{"compound": "H/Si(001)-(2×1), H-covered everywhere but the reaction site", "system": "reaction GeH3SiH3(g) → GeH3* + SiH3* (dissociative adsorption) at neighbouring atoms of two dimers in one row (bare Si and bare Si), 2.36 nm² surface cell", "method": "r2SCAN+rVV10", "d(Ge–Si) at the TS (bond formed) [angstrom]": 3.06, "transition-state interatomic distance of the Si–Si bond made in the reaction [angstrom]": 2.65, "transition-state interatomic distance of the Ge–Si bond broken in the reaction [angstrom]": 2.44, "lower bound on the imaginary mode frequency at the first-order saddle point [cm^-1]": 139}